tetragonal perovskite TiBaO3; DD-r²SCANH with spin-orbit coupling; excess of the smallest direct bandgap over the fundamental bandgap at the DD-r2SCANH level: 0.41 eV